DFT results

Calculations on the reaction O-H* + Ru(acac)2(CO)2 → O-Ru(acac)(CO)2* + Hacac (Ru(acac)2(CO)2 = bis(acetylacetonato)dicarbonylruthenium) on β-Si3N4(0001) with 6.0 OH and 6.0 NH per nm² (1.50 nm² cell) with ωB97M-V//r2SCAN+rVV10 (remark: not checked against measurements; the slab has a lower form) yield a final-state energy with products adsorbed, relative to reactants at infinite separation of -0.30 eV, a ΔE, separated reactants → separated products of 0.85 eV, an overall energy change from isolated reactants to isolated products (with annealing of the surface) of 0.43 eV and a by-product desorption energy of 1.15 eV.
With optB88-vdW//r2SCAN+rVV10, we obtain for the reaction O-H* + Ti(NMe2)4 → O-Ti(NMe2)3* + HNMe2 (Ti(NMe2)4 = tetrakis(dimethylamido)titanium) at a full inhibitor layer of acetic acid (bound by AcOH + OH* → C2H3O2* + H2O; 3.4 per nm²) on amorphous SiO2 with 4.1 OH per 100 Å² of surface (surface cell area 1.45 nm²) (remark: not checked against measurements; one patch of a glass that a learned potential made; the slab has a lower form) a final-state energy with products adsorbed, relative to reactants at infinite separation of -0.75 eV and a ΔE, separated reactants → separated products of -0.61 eV.
Calculations on the reaction Al(MeCp)Cl* → AlCl* + (MeCp)* on Al/Sc-terminated Al3Sc(111) with optB88-vdW//rev-vdW-DF2 (remark: this method puts whole depositions too far uphill) yield an energy of reaction with all species adsorbed separately of -0.48 eV.
With rev-vdW-DF2, we obtain for the reaction SiH2I2* → SiH2I* + I* on Si-terminated tetragonal MoSi2(112) (remark: not checked against measurements) an energy of reaction with all species adsorbed separately of -1.33 eV.
Calculations on the reaction AlBr2I* → AlBr2* + I* on Al-terminated Al3Ti(110) with RPBE//rev-vdW-DF2 (remark: this method puts whole depositions too far uphill) yield an energy of reaction with all species adsorbed separately of -0.09 eV.
With optB88-vdW//r2SCAN+rVV10, we obtain for the reaction Hf(NMe2)4 → HfC8H24N4(H)* (in which the surface's O-H bond parts, with what it took from the surface in brackets; Hf(NMe2)4 = tetrakis(dimethylamido)hafnium) at a full inhibitor layer of (dimethylamino)trimethylsilane (bound by SiMe3(NMe2) + H* → SiC3H9* + C2H7N; 2.5 per nm²) on amorphous HfO2 with 6.7 OH per 100 Å² of surface (surface cell area 1.19 nm²) (remark: not checked against measurements; a product has no bond to the surface, and might desorb; one patch of a glass that a learned potential made) a final-state energy with products adsorbed, relative to reactants at infinite separation of -1.09 eV.
Calculations on the etch step *RuO + *Cl → RuOCl(g) (the Ru is an adatom, and takes Cl from the terrace) on Ru(0001) with 4.0 Cl/nm² on the terrace (1.01 nm² supercell) with RPBE//r2SCAN+rVV10 (remark: not checked against measurements; a structure isn't fully relaxed) yield a reaction energy, final state the adsorbed product in its most stable form found of -0.27 eV.
Calculations on SiHOC(CH3)(CHC(CH3)(O))* → acac* + SiH* on Ir(111) (acac: acetylacetonate) with RPBE//rev-vdW-DF2 (remark: not checked against measurements) yield an energy of reaction with all species adsorbed separately of 0.17 eV.
With HSE06-D3(BJ)//r2SCAN+rVV10, we obtain for the etch step (*Ge)2(*GeH)GeH + H(g) → (*Ge)2GeH2 + *GeH• (H• breaking the Ge-Ge dimer bond) on Ge(100)-(2×1), with one H on each dimer atom (1.28 nm² cell) (remark: not checked against measurements) a product energy minus the sum of the isolated reactant energies of -1.28 eV.
Calculations on the reaction Si-H* + MoO2Cl2 → Si-(MoO2Cl2·H)* on 4H-SiC(0001), with one H on each top Si atom (0.98 nm² cell) with rev-vdW-DF2//r2SCAN+rVV10 (remark: not checked against measurements; on the hexagonally stacked one of this polytype's two terraces) yield a final-state energy with products adsorbed, relative to reactants at infinite separation of -0.61 eV.
Calculations on B–Br bond cleavage in adsorbed BBr on W(110), leaving B* and Br* with optB88-vdW//rev-vdW-DF2 (remark: not checked against measurements) yield an energy of reaction with all species adsorbed separately of -0.71 eV.
With rev-vdW-DF2, we obtain for the dissociation of adsorbed CH3CCC(CH3)O into adsorbed CH3CCCCH3 and O on the Al/Rh-terminated RhAl(110) surface (remark: not checked against measurements) an energy of reaction with all species adsorbed separately of 0.17 eV.
With rev-vdW-DF2, we obtain for CH2CHCCH* → CH2CHCC* + H* on Mo(110) (remark: not checked against measurements) an energy of reaction with all species adsorbed separately of 0.00 eV.
With optB88-vdW//rev-vdW-DF2, we obtain for the reaction NH2* + O* → NH* + OH* on Si-terminated C49-TiSi2(021) (axes a < c < b) (remark: not checked against measurements) an energy of reaction with all species adsorbed separately of 0.53 eV.
Calculations on the reaction CH3C(CH2)O* → CH3CO* + CH2* on Cu(111) with optB88-vdW//rev-vdW-DF2 (remark: not checked against measurements) yield an energy of reaction with all species adsorbed separately of 1.56 eV.
With r2SCAN+rVV10//rev-vdW-DF2, we obtain for the dissociation of adsorbed Al(CH3CH(CH2)CH3)3I into adsorbed Al(CH3CH(CH2)CH3)3 and I on Al-terminated Al3Ta(110) (remark: this method puts whole depositions too far uphill) an energy of reaction with all species adsorbed separately of -0.14 eV.
With rev-vdW-DF2, we obtain for the reaction HI* → H* + I* on Al-terminated θ-CuAl2(001) precovered with 10.9 F per nm² (supercell area of 1.46 nm²) (remark: not checked against measurements; the surface itself rearranges; the layer rearranges into a lower form than its reference; the layer has a lower arrangement that the search missed; the search may have missed a lower arrangement of the layer; may include a further rebuilding of the surface) an energy of reaction with all species adsorbed separately of -2.05 eV.
Calculations on the reaction O-H* + Hf(MeCp)2Me(OMe) → O-Hf(MeCp)2(OMe)* + CH4 (Hf(MeCp)2Me(OMe) = methoxo(methyl)bis(methylcyclopentadienyl)hafnium) on amorphous TiO2 with 4.1 OH per nm² (1.46 nm² cell) with rev-vdW-DF2//r2SCAN+rVV10 (remark: not checked against measurements; one patch of a glass that a learned potential made) yield a final-state energy with products adsorbed, relative to reactants at infinite separation of -2.91 eV, a ΔE, separated reactants → separated products of -2.64 eV and a by-product desorption energy of 0.27 eV.
Calculations on cleavage of hydrogen from surface-bound CH2OH, with HCHO and H both staying adsorbed, on tetragonal WSi2(112) terminated by silicon with optB88-vdW//rev-vdW-DF2 (remark: not checked against measurements) yield an energy of reaction with all species adsorbed separately of -0.76 eV.
With RPBE//rev-vdW-DF2, we obtain for the reaction Ta(HN(CH3)2)N* → TaN* + HN(CH3)2* on N-terminated ε-TaN(10-11) (remark: this method puts whole depositions too far uphill) an energy of reaction with all species adsorbed separately of -0.11 eV.
Calculations on the ligand transfer F* + SiCl2(CH3)2 → Cl* + SiFCl(CH3)2, which hands Cl to a top Al atom (originally bonded to 5 F) on five-coordinate site of α-AlF3(01-12) (1.92 nm² supercell) with r2SCAN+rVV10 (remark: not checked against measurements; the ligand ends on another atom) yield an E_rxn, isolated reactants to isolated products of -0.12 eV and an E_des of the gaseous product of 1.08 eV.
With r2SCAN+rVV10, we obtain for the reaction [C2H3O2]* + MoOCl4 → Cl* + [C2H3O2]MoOCl3* at a full inhibitor layer of acetic acid (bound by AcOH + OH* → C2H3O2* + H2O; 5.4 per nm²) on amorphous Al2O3 with 7.2 OH per nm² (1.11 nm² cell) (remark: not checked against measurements; one patch of a glass that a learned potential made; other bonds change too; the reference layer relaxed to a lower form; the slab has a lower form) a final-state energy with products adsorbed, relative to reactants at infinite separation of 0.36 eV.
Calculations on the reaction Si-C + HF → Si-F + H-C of one molecule with one Si-C bond in hydrogenated amorphous silicon carbonitride (a-SiCN:H, 39 at.% H, Si36N22C28H54 cell) (3 typical bonds, averaged) with rev-vdW-DF2 on r2SCAN+rVV10 geometries (remark: the same calculation in r2SCAN+rVV10 missed its lab check on reaction energies; the glass is a bond-switching model) yield a net reaction energy E_rxn (reference: molecule in vacuum and empty glass matrix, negative values favorable) of -0.16 eV.
Calculations on the reaction Al(C2H5)(dmap)* → Al(C2H5)* + dmap* on Al/Ni-terminated NiAl(110) (dmap: 1-dimethylamino-2-propoxide) with rev-vdW-DF2 (remark: this method puts whole depositions too far uphill) yield an energy of reaction with all species adsorbed separately of 0.83 eV.